Simulation summary

Crystal	Case	Method	Remark	Defect level (+1/0) above EV of a-HfO₂ [eV]
near-interface oxygen vacancy in the a-HfO₂/a-SiO₂ stack with 2 Al substituted for 2 Hf next to the vacancy	a-HfO₂ side of interface 1, d = 1.2 Å	TASK	one site in one model; one charge is only metastable; includes a wider rearrangement of the stack; the same calculation in HSE06 missed its lab check	-1.61
interstitial O near the interface of amorphous HfO2 on amorphous Al2O3	5.1 Å into the amorphous Al2O3 from interface 2, bonded to 2 O at charge +2, bonded to 3 Al at charge -2	HISS	one site in one model; a metastable level in HSE06; the defect moves or rebonds away from this site; its depth differs with its charge; the same calculation in HSE06 missed its lab check	1.02